Simulation summary

| compound | space group | case | theory | remark | result |
|---|---|---|---|---|---|
| GaAs | - | Ru-on-Ga substitution, ground-state structure at each charge state q | HSE | the spin is unsure | transition level above the valence band top at a hydrostatic volume change of -1.5% (0/-1) 1.069 eV; transition level above the valence band top at a hydrostatic volume change of +1.5% (0/-1) 1.041 eV; transition level above the valence band top at -2% biaxial strain in the (001) plane in the most favourable orientation (0/-1) 1.031 eV; transition level above the valence band top at +2% biaxial strain in the (001) plane in the most favourable orientation (0/-1) 0.828 eV; transition level above the valence band top at -1% strain under uniaxial stress along [110] in the most favourable orientation (0/-1) 0.982 eV; transition level above the valence band top at +1% strain under uniaxial stress along [110] in the most favourable orientation (0/-1) 1.043 eV |
| AlN | - | Y-on-Al substitution adjacent to a Be-on-Al substitution, ground-state structure at each charge state q | HSE | its two charges lie on unlike sites or axes; not checked against measurements | transition level above the valence band top at a hydrostatic volume change of -1.5% (0/-1) 1.165 eV; transition level above the valence band top at a hydrostatic volume change of +1.5% (0/-1) 1.098 eV; transition level above the valence band top at -2% biaxial strain in the (001) plane (0/-1) 1.496 eV; transition level above the valence band top at +2% biaxial strain in the (001) plane (0/-1) 0.737 eV; transition level above the valence band top at -1% strain under uniaxial stress along [100] in the most favourable orientation (0/-1) 1.220 eV; transition level above the valence band top at +1% strain under uniaxial stress along [100] in the most favourable orientation (0/-1) 1.085 eV |
| wurtzite GaN | P63mc | As on N's site next to Cd on Ga's site, in its lowest form at each charge | HSE | its two charges lie on unlike sites or axes; not checked against measurements | transition level above the valence band top at a hydrostatic volume change of -1.5% (+1/0) 0.458 eV; transition level above the valence band top at a hydrostatic volume change of +1.5% (+1/0) 0.445 eV; transition level above the valence band top at +2% biaxial strain in the (001) plane (+1/0) 0.793 eV; transition level above the valence band top at -1% strain under uniaxial stress along [100] in the most favourable orientation (+1/0) 0.288 eV; transition level above the valence band top at +1% strain under uniaxial stress along [100] in the most favourable orientation (+1/0) 0.446 eV |
| 4H-SiC | P63mc | Si on C's site next to a vacancy of C, in its lowest form at each charge | HSE | its two charges lie on unlike sites or axes; not checked against measurements | transition level above the valence band top at a hydrostatic volume change of -1.5% (+1/0) 1.348 eV; transition level above the valence band top at a hydrostatic volume change of +1.5% (+1/0) 1.377 eV; transition level above the valence band top at -2% biaxial strain in the (001) plane (+1/0) 1.459 eV; transition level above the valence band top at -1% strain under uniaxial stress along [100] in the most favourable orientation (+1/0) 1.289 eV; transition level above the valence band top at +1% strain under uniaxial stress along [100] in the most favourable orientation (+1/0) 1.301 eV |
| alpha-quartz SiO2 | - | interstitial Li adjacent to a C-on-Si substitution, ground-state structure at each charge state q | HSE | the supercell may bias an open shell's anisotropy; not checked against measurements | transition level above the valence band top at a hydrostatic volume change of -1.5% (+1/0) 5.599 eV; transition level above the valence band top at a hydrostatic volume change of +1.5% (+1/0) 5.395 eV; transition level above the valence band top at -2% biaxial strain in the (001) plane (+1/0) 5.767 eV; transition level above the valence band top at +2% biaxial strain in the (001) plane (+1/0) 5.204 eV; transition level above the valence band top at -1% strain under uniaxial stress along [100] in the most favourable orientation (+1/0) 5.552 eV; transition level above the valence band top at +1% strain under uniaxial stress along [100] in the most favourable orientation (+1/0) 5.405 eV |
| hexagonal La2O3 | - | O self-interstitial adjacent to a Hf-on-La substitution, ground-state structure at each charge state q | HSE | not checked against measurements | transition level above the valence band top at a hydrostatic volume change of -1.5% (+1/-1) 1.920 eV; transition level above the valence band top at a hydrostatic volume change of +1.5% (+1/-1) 1.879 eV; transition level above the valence band top at -2% biaxial strain in the (001) plane (+1/-1) 1.833 eV; transition level above the valence band top at +2% biaxial strain in the (001) plane (+1/-1) 1.868 eV; transition level above the valence band top at -1% strain under uniaxial stress along [100] in the most favourable orientation (+1/-1) 1.892 eV; transition level above the valence band top at +1% strain under uniaxial stress along [100] in the most favourable orientation (+1/-1) 1.907 eV |
| tetragonal HfSiO4 | I41/amd, tetragonal | O vacancy defect adjacent to an Al-on-Si substitution, ground-state structure at each charge state q | HSE | the supercell may bias an open shell's anisotropy; not checked against measurements | transition level above the valence band top at a hydrostatic volume change of -1.5% (+1/0) 3.919 eV; transition level above the valence band top at a hydrostatic volume change of +1.5% (+1/0) 3.996 eV; transition level above the valence band top at -2% biaxial strain in the (001) plane (+1/0) 3.849 eV; transition level above the valence band top at +2% biaxial strain in the (001) plane (+1/0) 4.050 eV; transition level above the valence band top at -1% strain under uniaxial stress along [100] in the most favourable orientation (+1/0) 3.999 eV; transition level above the valence band top at +1% strain under uniaxial stress along [100] in the most favourable orientation (+1/0) 4.050 eV |